First-principles data

| crystal | system | functional | remark | energy of the overall reaction per atom removed [eV] |
|---|---|---|---|---|
| (001)-oriented CuCl2 surface | reaction Cu* + 2 Cl* + 2 Htfac(g) → Cu vacancy + Cu(tfac)2(g) + 2 HCl(g) (tfac = trifluoroacetylacetonate) at a top Cu atom (originally bonded to 4 Cl), 1.67 nm² cell | RPBE//r²SCAN+rVV10 | r2SCAN+rVV10 missed its lab check on which materials etch; a lower magnetic state may exist; its electronic state is in doubt | 1.41 |
| β-phase ZrF4(100) with a single added ZrF4 unit | reaction Zr* + 4 F* + 2 CH3CN(g) → ZrF4(CH3CN)2(g) at the added Zr atom (originally bonded to 6 F), 1.54 nm² cell | HSE06-D3(BJ)//r²SCAN+rVV10 | not checked against measurements | 0.45 |
| pristine β-Ga2O3(010) | reaction Ga* + 3 HCl(g) + DME(g) → Ga vacancy holding 3 H + GaCl3(DME)(g) (DME = 1,2-dimethoxyethane) at a top Ga atom (originally bonded to 3 O), 1.37 nm² cell | RPBE//r²SCAN+rVV10 | not checked against measurements; the surface is metastable, as it has a lower form | -4.33 |
| six-coordinate site of α-AlF3(01-12) | reaction Al* + 3 F* + SiBr4(g) → Al vacancy + AlF2Br(g) + SiFBr3(g) at a top Al atom (originally bonded to 6 F), 1.92 nm² cell | RPBE//r²SCAN+rVV10 | r2SCAN+rVV10 missed its lab check on which materials etch | 3.05 |